Compound & System & Theory & Remark & Result \\
\hline
vapor-phase abstraction reaction of AlF$_{3}$ with hydrogen atoms producing AlF$_{2}$ and HF & - & CCSD(T)//ωB97X-D3(BJ) & the same calculation in ωB97M-V missed its lab check on activation energies; the saddle lies below the separated products & enthalpy barrier at 298 K with respect to the free reactants on the doublet potential energy surface 82.3 kJ mol⁻¹ \\
the gas-phase reaction CH3CH2SH + Si(NH2)4 → NH3 + Si(NH2)3(SCH2CH3) & second reactant: a molecular model of an amino group; surface modeled: silicon nitride & ωB97M-V//ωB97X-D3(BJ) & not checked against measurements; part of the path wasn't followed, so the barrier may be higher & enthalpy barrier at 298 K with respect to the free reactants on the singlet potential energy surface 79.3 kJ mol⁻¹ \\
gas-phase reaction Ga(iPr)Cl2 → GaHCl2 + propene & - & PBE0-D3(BJ) & the same calculation in ωB97M-V missed its lab check & one-step activation enthalpy at 298 K 190.4 kJ mol⁻¹; entropy change from reactants to transition state at 298 K and 1 bar, one step -11 J/(mol K) \\
gas-phase reaction Zr(CH3)2Cp2 → Zr(CH2)Cp2 + CH4 & - & r2SCAN+rVV10//PBE0-D3(BJ) & the same calculation in ωB97M-V missed its lab check on main-group barriers; the saddle lies below the separated products & ΔH‡(298 K), single step 149.5 kJ mol⁻¹ \\
gas-phase reaction Si(CH3)3(NHSi(CH3)3) + cyclo[OSiH2OSiH2] → Si(CH3)3(NHSiH2OSiH2OSi(CH3)3) & second reactant: a molecular model of a siloxane ring of two Si; surface modeled: silica & PBE0-D3(BJ)//ωB97X-D3(BJ) & not checked against measurements & enthalpy barrier at 298 K with respect to the free reactants on the singlet potential energy surface 36.4 kJ mol⁻¹ \\
the gas-phase reaction MoF6 + H2 → MoHF5 + HF & - & ωB97M(2)//PBE0-D3(BJ) & not checked against measurements & ΔH^‡ at 298 K for one step, referenced to isolated reactants 175.1 kJ mol⁻¹ \\
gas-phase reaction HfCl4 + Si(NH2)4 → Hf(NHSi(NH2)3)Cl3 + HCl & second reactant: a molecular model of an amino group; surface modeled: silicon nitride & PW6B95-D3(BJ)//ωB97X-D3(BJ) & not checked against measurements; the saddle lies below the separated products; another of the model's groups binds in the highest saddle, which may lie too low & enthalpy barrier at 298 K with respect to the free reactants on the singlet potential energy surface -16.3 kJ mol⁻¹ \\
gas-phase reaction Mg(NiPr2)2 → MgH(NiPr2) + iPrN=CMe2 & - & r2SCAN-D4//PBE0-D3(BJ) & not checked against measurements; the saddle lies below the separated products & one-step activation enthalpy at 298 K 102.6 kJ mol⁻¹ \\
gas-phase abstraction Cu(iPr-amd) + OH → Cu(CH3CH(CH2)NC(CH3)NCH(CH3)CH3) + H2O & iPr-amd: N,N'-diisopropylacetamidinate & PW6B95-D3(BJ)//ωB97X-D3(BJ) & the same calculation in ωB97M-V missed its lab check on activation energies & enthalpy barrier at 298 K with respect to the free reactants on the doublet potential energy surface -91.2 kJ mol⁻¹ \\
vapor-phase conversion of MoO$_{2}$Br$_{2}$ and Si$_{2}$H$_{6}$ into MoH(O)$_{2}$Br and SiH$_{3}$SiH$_{2}$Br by exchange of ligands & - & r2SCAN-D4//ωB97X-D3(BJ) & not checked against measurements & enthalpy barrier at 298 K with respect to the free reactants on the singlet potential energy surface 108.6 kJ mol⁻¹ \\
gas-phase reaction Ru(EtCp)Me(CO)2 + H2 → Ru(EtCp)H(CO)2 + CH4 & - & CCSD(T)//PBE0-D3(BJ) & not checked against measurements; oxidative addition wasn't searched & ΔH^‡ at 298 K for one step, referenced to isolated reactants 211.2 kJ mol⁻¹ \\
the gas-phase oxygen transfer Pt(CH3)2(cod) + N2O → PtO(CH3)2(cod) + N2 & cod: 1,5-cyclooctadiene & ωB97M-V//ωB97X-D3(BJ) & this method missed its lab check on activation energies & enthalpy barrier at 298 K with respect to the free reactants on the singlet potential energy surface 196.3 kJ mol⁻¹ \\
gas-phase reaction MoCp2 + SiH3OH → MoH(OSiH3)Cp2 & second reactant: a molecular model of a lone silanol, in its smallest model; surface modeled: silica & r2SCAN-D4//ωB97X-D3(BJ) & not checked against measurements & activation enthalpy at 298 K relative to the separated reactants on the triplet surface 74.8 kJ mol⁻¹ \\
gas-phase reaction Sn(tBu)(NMe2)3 + NH3 → Sn(NH2)(NMe2)3 + isobutane & - & CCSD(T)//PBE0-D3(BJ) & not checked against measurements; the barrier from the reactants' complex may be much higher & ΔH^‡ at 298 K for one step, referenced to isolated reactants 194.7 kJ mol⁻¹ \\
addition OsO$_{4}$(g) + HCl(g) → OsO$_{3}$(OH)Cl(g) & - & r2SCAN-D4//ωB97X-D3(BJ) & not checked against measurements & enthalpy barrier at 298 K with respect to the free reactants on the singlet potential energy surface 68.4 kJ mol⁻¹ \\
gas-phase proton-transfer reaction Zn(C$_{2}$H$_{5}$)$_{2}$ + HI → Zn(C$_{2}$H$_{5}$)I + C$_{2}$H$_{6}$ & - & r2SCAN-D4//ωB97X-D3(BJ) & the same calculation in ωB97M-V missed its lab check on activation energies & enthalpy barrier at 298 K with respect to the free reactants on the singlet potential energy surface -4.3 kJ mol⁻¹ \\
gas-phase reaction TaH5 + H2O → TaH4(OH) + H2 & - & ωB97M-V//PBE0-D3(BJ) & not checked against measurements; the reactants first form a complex; the barrier from the reactants' complex may be much higher & ΔH^‡ at 298 K for one step, referenced to isolated reactants -39.6 kJ mol⁻¹; activation Gibbs energy ΔG‡ at 298 K and 1 bar for a single step, with separated reactants as the zero of energy 4 kJ mol⁻¹; activation Gibbs energy ΔG‡ at 500 K and 1 bar for a single step, with separated reactants as the zero of energy 33 kJ mol⁻¹; activation Gibbs energy ΔG‡ at 700 K and 1 bar for a single step, with separated reactants as the zero of energy 63 kJ mol⁻¹ \\
gas-phase reaction Hf(vinyl)(OMe)3 → HfH(OMe)3 + C2H2 & - & r2SCAN-D4//PBE0-D3(BJ) & not checked against measurements & one-step activation enthalpy at 298 K 199.3 kJ mol⁻¹ \\
gas-phase reaction Ga(OEt)3 + H2O → Ga(OH)(OEt)2 + EtOH & - & PBE0-D3(BJ) & not checked against measurements; the saddle lies below the separated products; the reactants first form a complex; the barrier from the reactants' complex may be much higher & ΔH^‡ at 298 K for one step, referenced to isolated reactants -40.9 kJ mol⁻¹; entropy of the transition state relative to the separated reactants at 298 K and 1 bar, single step -152 J/(mol K) \\
gas-phase reaction Mo(EtCp)(CO)2(NO) + NH3 → Mo(NH2)(CO)2(NO) + EtCpH & - & ωB97M(2)//PBE0-D3(BJ) & not checked against measurements; the saddle lies below the separated products; the barrier from the reactants' complex may be much higher & ΔH^‡ at 298 K for one step, referenced to isolated reactants 178.8 kJ mol⁻¹ \\
gas-phase reaction TiCp(NMe2)3 + NH3 → Ti(NH2)(NMe2)3 + CpH & - & ωB97M(2)//PBE0-D3(BJ) & not checked against measurements; the barrier from the reactants' complex may be much higher & ΔH^‡ at 298 K for one step, referenced to isolated reactants 139.0 kJ mol⁻¹ \\
gas-phase reaction Sn(iPr)(NMe2)3 → SnH(iPr)(NMe2)2 + MeN=CH2 & - & PBE0-D3(BJ) & not checked against measurements & one-step activation enthalpy at 298 K 228.3 kJ mol⁻¹; entropy change from reactants to transition state at 298 K and 1 bar, one step -8 J/(mol K) \\
gas-phase reaction Hf(N(CH3)2)4 → Hf(CH3NCH2)(N(CH3)2)2 + HN(CH3)2 & - & ωB97M(2)//PBE0-D3(BJ) & the same calculation in ωB97M-V missed its lab check on main-group barriers; the saddle lies below the separated products & ΔH‡(298 K), single step 157.1 kJ mol⁻¹ \\
vapor-phase abstraction reaction of MoOCl$_{3}$ with hydrogen atoms producing MoOCl$_{2}$ and HCl & - & PBE0-D3(BJ)//ωB97X-D3(BJ) & the same calculation in ωB97M-V missed its lab check on activation energies & activation enthalpy at 298 K relative to the separated reactants on the triplet surface 6.9 kJ mol⁻¹ \\
gas-phase reaction YMe3 + H2O → YMe2(OH) + CH4 & - & r2SCAN-D4//PBE0-D3(BJ) & not checked against measurements; the reactants first form a complex; the barrier from the reactants' complex may be much higher & ΔH^‡ at 298 K for one step, referenced to isolated reactants -103.4 kJ mol⁻¹ \\
gas-phase reaction WH6 + NH3 → WH5(NH2) + H2 & - & PBE0-D3(BJ) & not checked against measurements; the reactants first form a complex; the barrier from the reactants' complex may be much higher & ΔH^‡ at 298 K for one step, referenced to isolated reactants -12.6 kJ mol⁻¹; entropy of the transition state relative to the separated reactants at 298 K and 1 bar, single step -138 J/(mol K) \\
gas-phase reaction MoHBr4 → MoBr3 + HBr & - & ωB97M-V//PBE0-D3(BJ) & not checked against measurements; unsure, as CCSD(T) disagrees; spin-contaminated; the products need a change of spin & one-step activation enthalpy at 298 K 84.1 kJ mol⁻¹; ΔG‡ (298 K, 1 bar), one step 79 kJ mol⁻¹; ΔG‡ (500 K, 1 bar), one step 76 kJ mol⁻¹; ΔG‡ (700 K, 1 bar), one step 73 kJ mol⁻¹ \\
gas-phase NH3 activation by PtCl2(CO) through oxidative addition to yield PtH(NH2)Cl2(CO) & - & CCSD(T)//ωB97X-D3(BJ) & the same calculation in ωB97M-V missed its lab check on activation energies; its basis overbinds saddles with such heavy atoms, so the barrier is probably too low & enthalpy barrier at 298 K with respect to the free reactants on the singlet potential energy surface 34.1 kJ mol⁻¹ \\
the gas-phase reaction AlMe2(tBu) → AlHMe2 + Me2C=CH2 & - & ωB97M-V//PBE0-D3(BJ) & this method missed its lab check & one-step activation enthalpy at 298 K 127.2 kJ mol⁻¹; ΔG‡ (298 K, 1 bar), one step 136 kJ mol⁻¹; ΔG‡ (500 K, 1 bar), one step 141 kJ mol⁻¹; ΔG‡ (700 K, 1 bar), one step 144 kJ mol⁻¹ \\
gas-phase reaction HfCpCl3 + SiH3NHSiH3 → Hf(N(SiH3)2)CpCl2 + HCl & second reactant: a molecular model of an imide bridge; surface modeled: silicon nitride & PBE0-D3(BJ)//ωB97X-D3(BJ) & not checked against measurements; the saddle lies below the separated products & enthalpy barrier at 298 K with respect to the free reactants on the singlet potential energy surface 61.2 kJ mol⁻¹ \\
gas-phase reaction SiH3(vinyl) → SiH4 + C2H2 & - & r2SCAN-D4//PBE0-D3(BJ) & not checked against measurements & one-step activation enthalpy at 298 K 377.9 kJ mol⁻¹ \\
gas-phase silylation MoCp(CO)2(NO) + SiH4 → Mo(SiH3)(CO)2(NO) + CpH & - & ωB97M-V//ωB97X-D3(BJ) & not checked against measurements; the saddle lies below the separated products & enthalpy barrier at 298 K with respect to the free reactants on the singlet potential energy surface 229.7 kJ mol⁻¹ \\